| Formula | System | Method | Remark | Gibbs energy of the reactant complex relative to the separated reactants (25 °C) [kJ/mol] | Gibbs energy of the first transition state relative to the separated reactants (Zr-F forms, 25 °C) [kJ/mol] | Gibbs energy of the first intermediate relative to the separated reactants (with the bond whole and a new group other than water on the metal, 25 °C) [kJ/mol] | Gibbs energy of the second transition state relative to the separated reactants (Zr-F forms, 25 °C) [kJ/mol] | Gibbs energy of the second intermediate relative to the separated reactants (with the bond whole and a new group other than water on the metal, 25 °C) [kJ/mol] | Gibbs energy of the product complex relative to the separated reactants (25 °C) [kJ/mol] |
|---|---|---|---|---|---|---|---|---|---|
| aqueous reaction of the HF2⁻ ion with Zr(OH)3-NHZr(OH)3 (a model cluster for the oxidised surface of zirconium nitride) that breaks the Zr–N bond | explicit solvation by 3 further H2O, 1 mol dm⁻³ etchant, mechanism in which the metal first coordinates the new ligand | ωB97M-V/SMD//B3LYP-D4 | this method missed its lab check; includes the metal's uptake of water; the metal may hold too few waters; forms with a further bridge, which can be much lower, were left out | -102.9 | -89.2 | -160.4 | -139.5 | -215.6 | -211.9 |